Calculated properties

Task: estimate the PBEsol result for CuCoTi2 [P4/mmm] (-1% (100) biaxial strain).
Answer: net magnetic moment μ 0.09 μB/atom

Q: What does PBE give for MnLi3Ge4 [P-1]?
A: The mean atomic volume is 16.5 Å3/atom.

Task: estimate the LDA result for Li2ClBr [R-3m].
Answer: mean atomic volume 17.2 Å3/atom

Q: What does HSE06 give for TaRuBa2O6 [P4/mmm]?
A: The maximum atom-resolved spin moment is 0.798 Bohr magnetons.